Computed values

[hybrid DFT (HSE06)] monoclinic Cs2KAu3Br6 (space group C2/m): calculated E_g = 4.46 eV
[DFT-LDA] tetragonal NbWRu6Si4 (space group I4/mmm), at a pressure of 6 GPa: DOS within ~0.4 eV of E_F = 0.489 states/eV per atom